Computed values

Task: estimate the HSE06 on r2SCAN geometries result for an In atom (neighbours O at 2.08, 2.13, 2.18, 2.26, 2.28 and 2.44 Å; nearest metal In at 3.17 Å; 1.74 Å from the defect) at an O vacancy (charge +2; the missing O was bonded to 4 In; nearest metals In at 1.7 Å, In at 2.1 Å, In at 2.3 Å, In at 2.5 Å and Zn at 3.2 Å) in amorphous In-Ga-Zn oxide (In:Ga:Zn = 5:1:6) (remark: such values missed their lab check, which had only other elements; a learned potential made the glass; includes a lasting rearrangement of the glass; the sign means little, as η is near 1).
Answer: ¹¹⁵In nuclear quadrupole coupling constant (C_Q) -262 MHz and EFG tensor asymmetry 0.95

Task: estimate the LC-ωPBE-D3(BJ)/SMD//B3LYP-D4 result for the reaction in water with reactants H₃PO₄ and SiF₂(OH)(OSiF₃) and products SiF₃(OP(O)(OH)₂) and SiF₂(OH)₂ (1 M undissociated species in pure water, implicit solvent only) (remark: checked against only a few measurements).
Answer: free energy of reaction ΔGr (T = 25 °C) 13.4 kJ mol⁻¹

Task: estimate the r2SCAN+rVV10 result for the etch step (*Ge)(*GeH)(*Si)Si(OH) + HF(g) + H2O(g) → (*GeH)(*Si)SiF(OH) + *GeH + H2O(g) (HF breaking the Si-Ge back bond, with H2O as the proton's relay) on slab of Si₀.₅Ge₀.₅(100) with OH and H bonded to the Si and Ge atoms of each dimer, respectively, on alternating sides of the row (scission of the 2.39 Å bond at the Si center initially coordinated by one O (1.66 Å), one Si (2.36 Å) and two Ge (2.39, 2.47 Å), 1.22 nm² cell) (remark: one random arrangement of the alloy).
Answer: lower bound on the magnitude of the TS imaginary frequency 903 cm-1

Task: estimate the LDA result for wurtzite Al0.67Sc0.33N with La on 16.7% of the cation sites ((0001) film at +3% biaxial strain, one quasi-random Al24Sc16La8N48 cell, uniform polarization reversal through the layered hexagonal structure) (remark: the same calculation in r2SCAN+rVV10 missed its lab check; real films switch at far lower fields).
Answer: Ec,int from the path's maximum slope, forward direction 13.2 MV/cm and homogeneous-switching coercive field from the path's steepest slope, backward 13.8 MV/cm

Q: What does HSE06 give for polar orthorhombic (Pca21) HfO2 with La on 3.12% of the cation sites, Gd on 3.12% of the cation sites and compensating vacancies on 1.56% of the O sites (stress-free, one quasi-random Hf30LaGdO63 cell, single domain, axis 1 the long one and 3 along the polarization as counted from fluorite) (remark: not checked against measurements)?
A: The elastic constant C11 is 356 GPa, the elastic constant C22 is 388 GPa, the elastic constant C33 is 388 GPa, the elastic constant C23 is 123 GPa, the elastic constant C13 is 103 GPa and the elastic constant C12 is 135 GPa.

Task: estimate the r2SCAN molecular dynamics result for one impact of a neutral 5 eV H atom on clean Cu(111) surface (perpendicular incidence, nominal impact point 0.1 Å from the topmost Cu, incidence axis 0.10 Å from Cu in the top layer and 1.36 Å from Cu 2.1 Å below that layer, Ts = 0 K) (remark: not checked against measurements; one trajectory, not a mean; leaves out the loss to the electrons, which may be larger).
Answer: number of slab bonds that remain broken 0.00

Q: What does r2SCAN with semicore states give for an In atom (bonded to 6 O at 2.09 to 2.26 Å) in amorphous indium-zinc oxide (1:1 In:Zn) (defect-free, melt-quenched sample 2) (remark: such values missed their lab check, which had only other elements; a learned potential made the glass)?
A: The ¹¹⁵In nuclear quadrupole coupling constant (C_Q) is -142 MHz.

Task: estimate the r2SCAN+rVV10 result for the reaction [C5H7O2]* + Ru(EtCp)2 → EtCp* + [C5H7O2]Ru(EtCp)* (Ru(EtCp)2 = bis(ethylcyclopentadienyl)ruthenium) at a full inhibitor layer of acetylacetone (enol) (bound by Hacac → C5H7O2* + ½ H2; 3.3 per nm²), less one molecule per cell, on clean Mo(110) surface (A = 1.54 nm² per cell) (remark: not checked against measurements; from a constrained structure, not a true saddle; the reference layer relaxed to a lower form).
Answer: ETS − E(separated reactants) 4.24 eV and energy barrier with respect to the adsorbed state 5.10 eV

Q: What does transition-state theory on HSE06-D3(BJ)//r2SCAN+rVV10 give for the reaction N-AlMe(OiPr)* + H → N-Al(OiPr)(CH2)* + H2 (hydrogen abstraction by a radical; following N-H* + AlMe2(OiPr) → N-AlMe(OiPr)* + CH4; the grafted Al is bonded to one N and one NH2 of the surface) on AlN(101̄0) surface with every top-layer Al capped by one NH₂ and every top-layer N capped by one H (A = 0.93 nm² per surface cell) (remark: not checked against measurements)?
A: The log rate (base 10, s⁻¹ per free site) with the gas at 1 Torr as the initial state, at 100 °C is 3.3, the log rate (base 10, s⁻¹ per free site) with the gas at 1 Torr as the initial state, at 200 °C is 3.7, the log rate (base 10, s⁻¹ per free site) with the gas at 1 Torr as the initial state, at 300 °C is 3.9 and the log rate (base 10, s⁻¹ per free site) with the gas at 1 Torr as the initial state, at 400 °C is 4.1.

Task: estimate the r2SCAN result for an O atom (bonded to 3 In and 1 Ga; 2.60 Å from the defect) at interstitial H (charge -1; as H on metal; nearest metals Ga at 1.7 Å, Ga at 1.8 Å, Ga at 2.5 Å, In at 2.8 Å and Ga at 3.2 Å) in melt-quenched amorphous InGaZnO₄ (quench rate 270 K/ps) (remark: such values missed their lab check; a learned potential made the glass; usually not the lowest form at this charge; includes a lasting rearrangement of the glass).
Answer: ¹⁷O quadrupole coupling C_Q (eQV_zz/h) -2.52 MHz and EFG tensor asymmetry 0.81

Task: estimate the transition-state theory on optB88-vdW//r2SCAN+rVV10 result for HfCl4 adsorbed on a full inhibitor layer of 2,2,6,6-tetramethyl-3,5-heptanedione (enol) (bound by Hthd + OH* → C11H19O2* + H2O; 1.4 per nm²) on a-SiO₂ with a surface OH coverage of 4.1 per nm² (supercell area 1.45 nm², p_gas = 10 Pa) (remark: not checked against measurements; one patch of a glass that a learned potential made; the reference layer relaxed to a lower form; the slab has a lower form; with estimated vibrations).
Answer: common logarithm of the fraction of sites occupied by the intact molecule at equilibrium at 250 °C, disregarding reactions -3.6

Q: What does ωB97M-V//r2SCAN+rVV10 give for (cyclopentadienyl)tris(dimethylamido)hafnium adsorbed on a full inhibitor layer of benzenethiol (bound by PhSH + OH* → C6H5S* + H2O; 4.2 per nm²) on a-HfO₂ with a surface OH coverage of 6.7 per nm² (A = 1.19 nm² per cell) (remark: not checked against measurements; one patch of a glass that a learned potential made)?
A: The E_ads of the molecule (negative = bound) is -0.95 eV.

Task: estimate the r2SCAN + spin-orbit coupling + Boltzmann transport with a constant mean free path result for orthorhombic PdZr (space group Cmcm, No. 63) (DFT-r2SCAN optimised structure, a0 < c0 < b0) (remark: the same calculation in r2SCAN missed its lab check; the lattice has imaginary phonons at 295 K in one or more functionals).
Answer: 295 K ordinary Hall coeff. (low field, B along a, − for electrons, + for holes) -3.98 ×10⁻¹⁰ m³/C, low-field Hall coefficient R0 for H ∥ b at T = 295 K 1.07 ×10⁻¹⁰ m³/C, ordinary weak-field Hall coefficient at 295 K with the field along the c axis (negative for electron-like carriers) -3.53 ×10⁻¹⁰ m³/C and directional mean of the ordinary Hall coefficient for ωcτ ≪ 1 at 295 K (RH < 0 for electrons) -2.15 ×10⁻¹⁰ m³/C

Task: estimate the PBEsol result for a (001)-oriented TiO₂/ZrO₂ superlattice in the rutile structure (7 and 1 cation planes in turn, stress-free, space group Pmna, the ideal rutile cell's axes a ≤ b) (remark: not checked against measurements).
Answer: lattice parameter along the a axis 4.633 Å, b-axis lattice constant 4.633 Å, unit-cell dimension c 2.982 Å, formula-unit volume 32.00 Å3 and greatest deviation of any interaxial angle from 90° 0.8 degrees

Q: What does r2SCAN give for polar orthorhombic (Pca21) ZrO2 with Ba on 3.12% of the cation sites and compensating vacancies on 1.56% of the O sites (clamped to the polar phase's (001) plane at +3% biaxial strain, in its own lowest orientation, one quasi-random Zr31BaO63 cell) (remark: not checked against measurements)?
A: The shortest lattice parameter of the pseudocubic cell is 5.004 Å, the intermediate axis length of the pseudocubic unit cell is 5.227 Å and the longest edge of the pseudocubic cell is 5.467 Å.

Task: estimate the optB88-vdW//rev-vdW-DF2 result for the reaction SiCl3CH3* → SiCl2CH3* + Cl* on Ir(111) (remark: the same calculation in rev-vdW-DF2 missed its lab check).
Answer: forward activation barrier from the adsorbed reactant 0.52 eV and transition-state energy referenced to the vapor-phase reactant -0.09 eV

Task: estimate the optB88-vdW//rev-vdW-DF2 result for Al(iPr-amd)(CH₃)* → Al(CH₃)* + iPr-amd* on Al/Ni-terminated NiAl(110) (iPr-amd: N,N'-diisopropylacetamidinate) (remark: this method puts whole depositions too far uphill).
Answer: reaction energy with each species adsorbed separately 0.47 eV

Q: What does r2SCAN+rVV10 give for orthorhombic antipolar Hf₀.₅Zr₀.₅O₂ (space group No. 61, Pbca) containing calcium on 3.12% of its cation sites and charge-balancing oxygen vacancies on 1.56% of its O sites (Zr₁₆Hf₁₅CaO₆₃ SQS supercell, one configuration, matched to the polar phase's (001) plane at -3% biaxial strain, own lowest-energy orientation)?
A: The volume per cation is 33.01 Å3 and the mean of the two in-plane normal stresses (positive in tension) is -4.1 GPa.

Q: What does PBEsol give for Ti(0001) with a single Ti adatom (remark: the program warned about an electronic state)?
A: The shortest distance to an Ti atom at the most stable adsorption site is 2.22 Å, the had at the global-minimum site (zero at the clean surface's outermost atom) is 1.80 Å and the absolute value of the Hirshfeld-projected spin moment on the adatom, most stable site is 1.16 μB.

Q: What does DD-PBE0 on r2SCAN geometries give for an extra La atom in fluorosilicate glass (SiOF) with 7% F (charge +2, Fermi level at mid-gap, mean over cells' lowest sites) (remark: not checked against measurements; the glass is a bond-switching model)?
A: The insertion energy relative to an isolated La atom is -5.38 eV.

Task: estimate the optB88-vdW//rev-vdW-DF2 result for the reaction H2* → 2 H* on Ru(0001) precovered with 2.9 tmm per nm² (1.02 nm² cell, tmm: trimethylenemethane) (remark: not checked against measurements; an adsorbed state may be short-lived).
Answer: reaction energy with each species adsorbed separately -0.50 eV

Task: estimate the ωB97M-V/SMD//B3LYP-D4 with no outer waters result for [Bi(SO₄)(H₂O)₆]+ in aqueous media (capped trigonal prismatic, singlet, ligand bound by 1 sulfuryl O; ligand, in any protonation state: sulfate).
Answer: IAO partial charge of Bi 1.85 e, total IAO charge on coordinated SO₄ -1.54 e, mean IAO charge of the aqua ligands 0.12 e and maximum hydrogen IAO charge 0.435 e

Task: estimate the LAK on r2SCAN geometries result for an O atom (bonded to 1 In, 1 Ga and 2 Zn; 3.79 Å from the defect) at an O vacancy holding one H (charge -1; as H on metal; the missing O was bonded to 2 In, 1 Ga and 1 Zn; nearest metals Zn at 1.9 Å, Ga at 2.0 Å, In at 2.1 Å, In at 2.4 Å and Ga at 3.4 Å) in amorphous mixed oxide of indium, gallium and zinc in the atomic proportions 3:1:2 (remark: such values missed their lab check; a learned potential made the glass; it may ionize in a larger cell; metals trap two of the electrons, and in HSE06 such forms are almost never as stable as charge +1).
Answer: ¹⁷O quadrupole coupling C_Q (eQV_zz/h) 2.20 MHz

Task: estimate the RPBE result for diffusion of the interstitial O along the Σ5 (310)[001] symmetric tilt grain boundary in CsCl-type RuAl (remark: not checked against measurements).
Answer: migration activation energy Ea,m parallel to [001] 0.62 eV, migration activation energy Ea,m parallel to [13̄0] 2.50 eV, migration barrier along the easiest direction, referenced to bulk -0.64 eV and migration barrier in the easiest direction minus the bulk's, plus the segregation energy -2.38 eV

Q: What does LDA give for an uncharged 180° domain wall in an SnS-type monolayer of SnS (at +2% strain along the armchair axis with the other axis held, started on a row with an upper metal, two walls per 10 cells) (remark: not checked against measurements; the walls overlap; the wall may be at a saddle, and functionals differ widely)?
A: The domain wall formation energy (< 0 when stripe domains are lower in energy) is 8.76 meV/Å and the max. polar off-centering between DWs divided by the monodomain value is 0.67.

Task: estimate the r2SCAN with half a core hole result for an O atom (of a hydroxyl; neighbours Ga at 2.04 Å (which has 5 O), In at 2.09 Å (6 O); H at 0.982 Å; 0.98 Å from the defect) at interstitial H (charge +1; as a hydroxyl; nearest metals In at 2.7 Å, Ga at 2.7 Å, In at 2.7 Å, Ga at 2.8 Å and In at 2.9 Å) in amorphous indium-gallium oxide (1:1 In:Ga) (broadening = 1 eV, energy calibrated to expt. ZnO peak) (remark: not checked against measurements; a learned potential made the glass; includes a lasting rearrangement of the glass).
Answer: O K-edge absorption cross section at the 1st of 4 peaks 0.43 Mb, X-ray absorption cross-section σ at the 2nd of 4 O K-edge peaks 0.68 Mb, O K-edge absorption cross section at the 3rd of 4 peaks 1.38 Mb and oxygen K-edge X-ray absorption cross section at peak 4 of 4 1.10 Mb

Q: What does rev-vdW-DF2 give for an ordered monolayer of the aminosilane C6H17NSi (O-H* + R-SiMe2(NMe2) → O-SiMe2R* + HNMe2, R = ethyl) on (0001) surface of β-Si₃N₄ with OH and NH coverages of 6.0 and 6.0 nm⁻² (2 molecules per square nanometre, with 1 in the computational cell)?
A: The average number of bonds to the surface is 1 per molecule and the adsorbate–substrate bond distance r(Si–O) is 1.68 Å.

Task: estimate the r2SCAN result for an O atom (bonded to 3 In; 3.69 Å from the defect) at interstitial H (charge -1; as a hydroxyl; nearest metals Zn at 2.5 Å, In at 2.6 Å, Ga at 2.6 Å, Zn at 2.6 Å and Zn at 2.7 Å) in amorphous mixed oxide of indium, gallium and zinc in the atomic proportions 2:1:2 (remark: such values missed their lab check; a learned potential made the glass; it may ionize in a larger cell; metals trap two of the electrons, and in HSE06 such forms are almost never as stable as charge +1).
Answer: ¹⁷O quadrupole coupling C_Q (eQV_zz/h) 6.25 MHz and EFG tensor asymmetry 0.06

Q: What does r2SCAN+rVV10 give for the reaction MoOCl4 → MoOCl3* + Cl* at a full inhibitor layer of aniline (bound by aniline → C6H6N* + ½ H2; 2.0 per nm²), less one molecule per cell, on bare W(110) (1.48 nm² cell)?
A: The d(Mo–Cl) of the reacting pair at the TS is 3.26 Å, the d(Mo–W) of the reacting pair at the TS is 2.58 Å and the d(Cl–W) of the reacting pair at the TS is 4.10 Å.

Task: estimate the LAK on r2SCAN geometries result for an O atom (bonded to 3 In and 1 Zn; 2.94 Å from the defect) at an O vacancy holding one H (charge -1; as H on metal; the missing O was bonded to 1 In, 1 Ga and 2 Zn; nearest metals In at 1.8 Å, Zn at 2.0 Å, Zn at 2.3 Å, Ga at 2.7 Å and Ga at 3.5 Å) in amorphous In-Ga-Zn oxide (In:Ga:Zn = 2:1:1) (remark: such values missed their lab check; a learned potential made the glass; it may ionize in a larger cell; metals trap two of the electrons, and in HSE06 such forms are almost never as stable as charge +1).
Answer: ¹⁷O quadrupole coupling C_Q (eQV_zz/h) -2.19 MHz

Q: What does RPBE//r2SCAN+rVV10 give for the etch step (*Si)3SiH + F(g) → (*Si)3Si• + HF(g) (F• taking H) on H/Si(111) at a coverage of one H on every top-layer Si atom (simulation cell of 1.15 nm²) (remark: r2SCAN+rVV10 missed its lab check on barriers; a lower path may exist; no saddle was found; semilocal DFT tends to lower or remove radicals' barriers)?
A: The overall activation barrier including desorption (largest uphill energy difference from any state to a later one) is 0.03 eV.

Task: estimate the r2SCAN result for an ordered alloy with Al on 1 of 8 Ga sites in GaN (space group P63mc) (wurtzite structure, neutral Ga7AlN8 cell of symmetry P3m1, in shear on (10-10) along [-12-10], other stresses relaxed).
Answer: shear force per unit deformed area at 21% shear strain 19.2 GPa, shear force per unit deformed area at 24.5% shear strain 20.4 GPa, shear force per unit deformed area at 28% shear strain 20.8 GPa and shear force per unit deformed area at 31.5% shear strain 20.0 GPa